When tetragonal Ca2AgAl7 (space group P-4m2) (lattice fixed to that of La2AgAl7) is calculated with r2SCAN+SOC, the electronic density of states near the Fermi level (within about 0.2 eV) is 0.250 states/eV per atom.
When Cu2CdGeSeSTe2 (space group Cm) is calculated with BLYP, the electronic density of states near the Fermi level (within about 0.2 eV) is 0.055 states/eV per atom.
When Heusler TaRu2Al (space group Fm-3m) is calculated with r²SCAN, the electronic density of states near the Fermi level (within about 0.2 eV) is 0.015 states/eV per atom, the G_VRH is 149.5 GPa, the VRH Young's modulus is 376.7 GPa, the C11 is 471.5 GPa, the C12 is 156.4 GPa and the C44 is 144.3 GPa.
We ran PBEsol on cubic ScZrRhCu (space group F-43m) (+2.25% biaxial (001) strain at constant perpendicular cell length) and found that its electronic density of states near the Fermi level (within about 0.2 eV) is 0.779 states/eV per atom, its ⟨vF⟩ is 3.790 10⁵ m/s, its elastic strain energy is 15.16 meV per atom and its mean in-plane stress (negative in compression) is 6.117 GPa.